Computed values

Crystal	Symmetry	Functional	Remark	Enthalpy of mixing ΔH_mix with respect to pure C2221 sulfur and C2221 selenium [meV/atom]
Se₅S₃	#1	Hartree-Fock	doubtful: it includes the strain energy of another functional's geometry	17.48